Calculated properties

formula  case  functional  remark  result
exchange reaction RuCl4(g) + GeH4(g) → RuHCl3(g) + GeH3Cl(g)  -  transition-state theory with Eckart tunneling on PBE0-D3(BJ)//ωB97X-D3(BJ)  not checked against measurements; a ground state's spin is unsure; spin-contaminated  common logarithm of the high-pressure limiting rate coefficient in cm³ molecule⁻¹ s⁻¹ at 100 °C -20.4; common logarithm of the high-pressure limiting rate coefficient in cm³ molecule⁻¹ s⁻¹ at 200 °C -18.7; common logarithm of the high-pressure limiting rate coefficient in cm³ molecule⁻¹ s⁻¹ at 300 °C -17.7; common logarithm of the high-pressure limiting rate coefficient in cm³ molecule⁻¹ s⁻¹ at 400 °C -16.9
the gas-phase abstraction Al(C2H5)3 + NH2 → Al(CH3CH)(C2H5)2 + NH3  -  transition-state theory with Eckart tunneling on PW6B95-D3(BJ)//ωB97X-D3(BJ)  in ωB97M-V at 300 °C it's limited by collisions, so only an upper bound; overstated, as the saddle lies below the reactants  common logarithm of the high-pressure limiting rate coefficient in cm³ molecule⁻¹ s⁻¹ at 100 °C -9.2; common logarithm of the high-pressure limiting rate coefficient in cm³ molecule⁻¹ s⁻¹ at 200 °C -9.2; common logarithm of the high-pressure limiting rate coefficient in cm³ molecule⁻¹ s⁻¹ at 300 °C -9.1; common logarithm of the high-pressure limiting rate coefficient in cm³ molecule⁻¹ s⁻¹ at 400 °C -9.2
gas-phase protolysis Ru(CH3)Cp(CO)2 + HCOOH → Ru(HCOO)Cp(CO)2 + CH4  -  transition-state theory with Eckart tunneling on PBE0-D3(BJ)//ωB97X-D3(BJ)  the same calculation in ωB97M-V missed its lab check on rates; one step's saddle wasn't found in DFT  common logarithm of the high-pressure limiting rate coefficient in cm³ molecule⁻¹ s⁻¹ at 100 °C -29.5; common logarithm of the high-pressure limiting rate coefficient in cm³ molecule⁻¹ s⁻¹ at 200 °C -26.4; common logarithm of the high-pressure limiting rate coefficient in cm³ molecule⁻¹ s⁻¹ at 300 °C -24.3; common logarithm of the high-pressure limiting rate coefficient in cm³ molecule⁻¹ s⁻¹ at 400 °C -22.8
gas-phase abstraction Ti(N(CH3)2)2Cl2 + CH3 → Ti(N(CH3)2)2Cl + CH3Cl  -  transition-state theory with Eckart tunneling on PBE0-D3(BJ)//ωB97X-D3(BJ)  not checked against measurements  common logarithm of the high-pressure limiting rate coefficient in cm³ molecule⁻¹ s⁻¹ at 100 °C -23.1; common logarithm of the high-pressure limiting rate coefficient in cm³ molecule⁻¹ s⁻¹ at 200 °C -21.1; common logarithm of the high-pressure limiting rate coefficient in cm³ molecule⁻¹ s⁻¹ at 300 °C -19.7; common logarithm of the high-pressure limiting rate coefficient in cm³ molecule⁻¹ s⁻¹ at 400 °C -18.8
gas-phase abstraction pathway from Nb(CH3)3Cl2 + NH2 to Nb(CH2)(CH3)2Cl2 + NH3  -  transition-state theory with Eckart tunneling on PW6B95-D3(BJ)//ωB97X-D3(BJ)  not checked against measurements  common logarithm of the high-pressure limiting rate coefficient in cm³ molecule⁻¹ s⁻¹ at 100 °C -14.4; common logarithm of the high-pressure limiting rate coefficient in cm³ molecule⁻¹ s⁻¹ at 200 °C -14.1; common logarithm of the high-pressure limiting rate coefficient in cm³ molecule⁻¹ s⁻¹ at 300 °C -13.8; common logarithm of the high-pressure limiting rate coefficient in cm³ molecule⁻¹ s⁻¹ at 400 °C -13.5
exchange reaction Si(CH3)2(OCH3)2(g) + Al(CH3)3(g) → Si(CH3)3(OCH3)(g) + Al(CH3O)(CH3)2(g)  -  transition-state theory with Eckart tunneling on r2SCAN-D4//ωB97X-D3(BJ)  not checked against measurements  common logarithm of the high-pressure limiting rate coefficient in cm³ molecule⁻¹ s⁻¹ at 100 °C -22.1; common logarithm of the high-pressure limiting rate coefficient in cm³ molecule⁻¹ s⁻¹ at 200 °C -20.9; common logarithm of the high-pressure limiting rate coefficient in cm³ molecule⁻¹ s⁻¹ at 300 °C -20.1; common logarithm of the high-pressure limiting rate coefficient in cm³ molecule⁻¹ s⁻¹ at 400 °C -19.5
gas-phase formation of Re(NH2NH)Cl4 and HCl from ReCl5 and N2H4 by protonolysis  -  transition-state theory with Eckart tunneling on r2SCAN-D4//ωB97X-D3(BJ)  the same calculation in ωB97M-V missed its lab check on rates; overstated, as the saddle lies below the reactants; strong spin-orbit coupling is left out  common logarithm of the high-pressure limiting rate coefficient in cm³ molecule⁻¹ s⁻¹ at 100 °C -9.4; common logarithm of the high-pressure limiting rate coefficient in cm³ molecule⁻¹ s⁻¹ at 200 °C -9.4; common logarithm of the high-pressure limiting rate coefficient in cm³ molecule⁻¹ s⁻¹ at 300 °C -9.9; common logarithm of the high-pressure limiting rate coefficient in cm³ molecule⁻¹ s⁻¹ at 400 °C -10.4
gas-phase formation of Si(CH3)3(OCH2CH3) and CH4 from Si(CH3)4 and CH3CH2OH by protonolysis  -  transition-state theory with Eckart tunneling on r2SCAN-D4//ωB97X-D3(BJ)  the same calculation in ωB97M-V missed its lab check on rates  common logarithm of the high-pressure limiting rate coefficient in cm³ molecule⁻¹ s⁻¹ at 100 °C -38.8; common logarithm of the high-pressure limiting rate coefficient in cm³ molecule⁻¹ s⁻¹ at 200 °C -33.6; common logarithm of the high-pressure limiting rate coefficient in cm³ molecule⁻¹ s⁻¹ at 300 °C -30.2; common logarithm of the high-pressure limiting rate coefficient in cm³ molecule⁻¹ s⁻¹ at 400 °C -27.9
the gas-phase ligand exchange InCl3 + SiF4 → InCl2F + SiClF3  -  transition-state theory with Eckart tunneling on ωB97M-V//ωB97X-D3(BJ)  not checked against measurements; part of the path wasn't followed, so the barrier may be higher  common logarithm of the high-pressure limiting rate coefficient in cm³ molecule⁻¹ s⁻¹ at 100 °C -23.5; common logarithm of the high-pressure limiting rate coefficient in cm³ molecule⁻¹ s⁻¹ at 200 °C -20.8; common logarithm of the high-pressure limiting rate coefficient in cm³ molecule⁻¹ s⁻¹ at 300 °C -19.5; common logarithm of the high-pressure limiting rate coefficient in cm³ molecule⁻¹ s⁻¹ at 400 °C -18.6
the gas-phase ligand exchange AlH(C2H5)2 + SiH4 → AlH2(C2H5) + SiH3CH2CH3  -  transition-state theory with Eckart tunneling on PW6B95-D3(BJ)//ωB97X-D3(BJ)  not checked against measurements  common logarithm of the high-pressure limiting rate coefficient in cm³ molecule⁻¹ s⁻¹ at 100 °C -25.5; common logarithm of the high-pressure limiting rate coefficient in cm³ molecule⁻¹ s⁻¹ at 200 °C -23.1; common logarithm of the high-pressure limiting rate coefficient in cm³ molecule⁻¹ s⁻¹ at 300 °C -21.5; common logarithm of the high-pressure limiting rate coefficient in cm³ molecule⁻¹ s⁻¹ at 400 °C -20.3
gas-phase insertion reaction of SiF2 with SiH2I2 giving SiHF2SiHI2  -  transition-state theory with Eckart tunneling on ωB97M-V//ωB97X-D3(BJ)  this method missed its lab check on rates; may be far slower at low pressure  common logarithm of the high-pressure limiting rate coefficient in cm³ molecule⁻¹ s⁻¹ at 100 °C -31.1; common logarithm of the high-pressure limiting rate coefficient in cm³ molecule⁻¹ s⁻¹ at 200 °C -27.6; common logarithm of the high-pressure limiting rate coefficient in cm³ molecule⁻¹ s⁻¹ at 300 °C -25.3; common logarithm of the high-pressure limiting rate coefficient in cm³ molecule⁻¹ s⁻¹ at 400 °C -23.6
gas-phase ligand exchange SiH(CH3)3 + Si(CH3)3(N(CH3)2) → SiH(CH3)2(N(CH3)2) + Si(CH3)4  -  transition-state theory with Eckart tunneling on PBE0-D3(BJ)//ωB97X-D3(BJ)  not checked against measurements  common logarithm of the high-pressure limiting rate coefficient in cm³ molecule⁻¹ s⁻¹ at 100 °C -49.8; common logarithm of the high-pressure limiting rate coefficient in cm³ molecule⁻¹ s⁻¹ at 200 °C -43.0; common logarithm of the high-pressure limiting rate coefficient in cm³ molecule⁻¹ s⁻¹ at 300 °C -38.5; common logarithm of the high-pressure limiting rate coefficient in cm³ molecule⁻¹ s⁻¹ at 400 °C -35.3
gas-phase protolysis SiH(N(CH3)2)3 + CH3SH → SiH(N(CH3)2)2(SCH3) + HN(CH3)2  -  transition-state theory with Eckart tunneling on PW6B95-D3(BJ)//ωB97X-D3(BJ)  the same calculation in ωB97M-V missed its lab check on rates; part of the path wasn't followed, so the barrier may be higher  common logarithm of the high-pressure limiting rate coefficient in cm³ molecule⁻¹ s⁻¹ at 100 °C -25.3; common logarithm of the high-pressure limiting rate coefficient in cm³ molecule⁻¹ s⁻¹ at 200 °C -23.2; common logarithm of the high-pressure limiting rate coefficient in cm³ molecule⁻¹ s⁻¹ at 300 °C -21.8; common logarithm of the high-pressure limiting rate coefficient in cm³ molecule⁻¹ s⁻¹ at 400 °C -20.8
gas-phase protolysis Ni(Me-amd)2 + N2H4 → Ni(Me-amd)(NH2NH) + HMe-amd  HMe-amd: N,N'-dimethylacetamidine, Me-amd: N,N'-dimethylacetamidinate  transition-state theory with Eckart tunneling on ωB97M-V//ωB97X-D3(BJ)  this method missed its lab check on rates; overstated, as the saddle lies below the reactants  common logarithm of the high-pressure limiting rate coefficient in cm³ molecule⁻¹ s⁻¹ at 100 °C -13.4; common logarithm of the high-pressure limiting rate coefficient in cm³ molecule⁻¹ s⁻¹ at 200 °C -12.4; common logarithm of the high-pressure limiting rate coefficient in cm³ molecule⁻¹ s⁻¹ at 300 °C -12.6; common logarithm of the high-pressure limiting rate coefficient in cm³ molecule⁻¹ s⁻¹ at 400 °C -12.8
gas-phase formation of PtF2(CO)2 and HCl from PtClF(CO)2 and HF by protonolysis  -  transition-state theory with Eckart tunneling on CCSD(T)//ωB97X-D3(BJ)  the same calculation in ωB97M-V missed its lab check on rates; its basis overbinds saddles with such heavy atoms, so the barrier is probably too low  common logarithm of the high-pressure limiting rate coefficient in cm³ molecule⁻¹ s⁻¹ at 100 °C -26.5; common logarithm of the high-pressure limiting rate coefficient in cm³ molecule⁻¹ s⁻¹ at 200 °C -23.7; common logarithm of the high-pressure limiting rate coefficient in cm³ molecule⁻¹ s⁻¹ at 300 °C -21.9; common logarithm of the high-pressure limiting rate coefficient in cm³ molecule⁻¹ s⁻¹ at 400 °C -20.6
gas-phase reaction Hf(CH3O)3Cp + SiH(OSiH3)3 → HfH(CH3O)3 + Si(OSiH3)3(cyclo[CHCHCHCHCH])  second reactant: a molecular model of a hydride; surface modeled: silica  transition-state theory with Eckart tunneling on PW6B95-D3(BJ)//ωB97X-D3(BJ)  not checked against measurements; another of the model's groups binds in the highest saddle, which may lie too low  common logarithm of the high-pressure limiting rate coefficient in cm³ molecule⁻¹ s⁻¹ at 100 °C -31.2; common logarithm of the high-pressure limiting rate coefficient in cm³ molecule⁻¹ s⁻¹ at 200 °C -28.2; common logarithm of the high-pressure limiting rate coefficient in cm³ molecule⁻¹ s⁻¹ at 300 °C -26.3; common logarithm of the high-pressure limiting rate coefficient in cm³ molecule⁻¹ s⁻¹ at 400 °C -24.8
exchange reaction WH2(O)F2(g) + SiH4(g) → WH3(O)F(g) + SiH3F(g)  -  transition-state theory with Eckart tunneling on PBE0-D3(BJ)//ωB97X-D3(BJ) (ωB97X-V for some structures)  not checked against measurements  common logarithm of the high-pressure limiting rate coefficient in cm³ molecule⁻¹ s⁻¹ at 100 °C -18.6; common logarithm of the high-pressure limiting rate coefficient in cm³ molecule⁻¹ s⁻¹ at 200 °C -17.5; common logarithm of the high-pressure limiting rate coefficient in cm³ molecule⁻¹ s⁻¹ at 300 °C -16.8; common logarithm of the high-pressure limiting rate coefficient in cm³ molecule⁻¹ s⁻¹ at 400 °C -16.2
the gas-phase insertion SiH2I2 + GeH2 → GeH3SiHI2  -  transition-state theory with Eckart tunneling on ωB97M-V//ωB97X-D3(BJ)  this method missed its lab check on rates; part of the path wasn't followed, so the barrier may be higher; overstated, as the saddle lies below the reactants; may be far slower at low pressure  common logarithm of the high-pressure limiting rate coefficient in cm³ molecule⁻¹ s⁻¹ at 100 °C -10.7; common logarithm of the high-pressure limiting rate coefficient in cm³ molecule⁻¹ s⁻¹ at 200 °C -11.3; common logarithm of the high-pressure limiting rate coefficient in cm³ molecule⁻¹ s⁻¹ at 300 °C -11.6; common logarithm of the high-pressure limiting rate coefficient in cm³ molecule⁻¹ s⁻¹ at 400 °C -11.9
gas-phase abstraction Mo((CH3)3CN)2(N(CH3)2)2 + CH3 → Mo((CH3)3CN)2(CH3NCH2)(N(CH3)2) + CH4  -  transition-state theory with Eckart tunneling on PW6B95-D3(BJ)//ωB97X-D3(BJ)  not checked against measurements  common logarithm of the high-pressure limiting rate coefficient in cm³ molecule⁻¹ s⁻¹ at 100 °C -16.1; common logarithm of the high-pressure limiting rate coefficient in cm³ molecule⁻¹ s⁻¹ at 200 °C -15.6; common logarithm of the high-pressure limiting rate coefficient in cm³ molecule⁻¹ s⁻¹ at 300 °C -15.2; common logarithm of the high-pressure limiting rate coefficient in cm³ molecule⁻¹ s⁻¹ at 400 °C -15.0
exchange reaction RhCl3(g) + GeH4(g) → RhHCl2(g) + GeH3Cl(g)  -  transition-state theory with Eckart tunneling on r2SCAN-D4//ωB97X-D3(BJ)  not checked against measurements; in ωB97M-V at 300 °C it's limited by collisions, so only an upper bound; a ground state's spin is unsure; needs a change of spin, so may be far slower; another path, which needs no crossing of spins, may set the rate; overstated, as the saddle lies below the reactants  base-10 logarithm of the bimolecular rate constant in cm³ molecule⁻¹ s⁻¹ for the triplet path at 100 °C in the high-pressure limit -9.5; base-10 logarithm of the bimolecular rate constant in cm³ molecule⁻¹ s⁻¹ for the triplet path at 200 °C in the high-pressure limit -9.5; base-10 logarithm of the bimolecular rate constant in cm³ molecule⁻¹ s⁻¹ for the triplet path at 300 °C in the high-pressure limit -9.4; base-10 logarithm of the bimolecular rate constant in cm³ molecule⁻¹ s⁻¹ for the triplet path at 400 °C in the high-pressure limit -9.4
gas-phase formation of PH2SiCl3 and HCl from SiCl4 and PH3 by protonolysis  -  transition-state theory with Eckart tunneling on r2SCAN-D4//ωB97X-D3(BJ)  the same calculation in ωB97M-V missed its lab check on rates  common logarithm of the high-pressure limiting rate coefficient in cm³ molecule⁻¹ s⁻¹ at 100 °C -34.5; common logarithm of the high-pressure limiting rate coefficient in cm³ molecule⁻¹ s⁻¹ at 200 °C -29.9; common logarithm of the high-pressure limiting rate coefficient in cm³ molecule⁻¹ s⁻¹ at 300 °C -26.9; common logarithm of the high-pressure limiting rate coefficient in cm³ molecule⁻¹ s⁻¹ at 400 °C -24.7
gas-phase abstraction Ti(CH3CH(CH3)O)4 + H → Ti(CH3CH(CH2)O)(CH3CH(CH3)O)3 + H2  -  transition-state theory with Eckart tunneling on r2SCAN-D4//ωB97X-D3(BJ)  not checked against measurements  common logarithm of the high-pressure limiting rate coefficient in cm³ molecule⁻¹ s⁻¹ at 100 °C -12.3; common logarithm of the high-pressure limiting rate coefficient in cm³ molecule⁻¹ s⁻¹ at 200 °C -12.0; common logarithm of the high-pressure limiting rate coefficient in cm³ molecule⁻¹ s⁻¹ at 300 °C -11.7; common logarithm of the high-pressure limiting rate coefficient in cm³ molecule⁻¹ s⁻¹ at 400 °C -11.5
gas-phase protolysis of the iridium amidinate Ir(Me-amd)(CO)2 by HCOOH to give Ir(HCOO)(CO)2 + HMe-amd  HMe-amd: N,N'-dimethylacetamidine, Me-amd: N,N'-dimethylacetamidinate  transition-state theory with Eckart tunneling on ωB97M-V//ωB97X-D3(BJ)  this method missed its lab check on rates  common logarithm of the high-pressure limiting rate coefficient in cm³ molecule⁻¹ s⁻¹ at 100 °C -18.8; common logarithm of the high-pressure limiting rate coefficient in cm³ molecule⁻¹ s⁻¹ at 200 °C -18.2; common logarithm of the high-pressure limiting rate coefficient in cm³ molecule⁻¹ s⁻¹ at 300 °C -17.7; common logarithm of the high-pressure limiting rate coefficient in cm³ molecule⁻¹ s⁻¹ at 400 °C -17.3
the gas-phase reaction Ru(C2H5)Cp(CO)2 + Si(NH2)4 → Ru(C2H5)(NH2)(CO)2 + Si(NH2)3(cyclo[CHCHCHCHCH])  second reactant: a molecular model of an amino group; surface modeled: silicon nitride  transition-state theory with Eckart tunneling on ωB97M-V//ωB97X-D3(BJ)  not checked against measurements; in ωB97M-V at 300 °C it's limited by the products' separation, so only an upper bound; another of the model's groups binds in the highest saddle, which may lie too low  common logarithm of the high-pressure limiting rate coefficient in cm³ molecule⁻¹ s⁻¹ at 100 °C -43.5; common logarithm of the high-pressure limiting rate coefficient in cm³ molecule⁻¹ s⁻¹ at 200 °C -35.8; common logarithm of the high-pressure limiting rate coefficient in cm³ molecule⁻¹ s⁻¹ at 300 °C -30.9; common logarithm of the high-pressure limiting rate coefficient in cm³ molecule⁻¹ s⁻¹ at 400 °C -28.3